Simulation summary

- Ga5InN6 (P3m1, no. 156): hybrid DFT (HSE06) energy of formation -0.4 eV per atom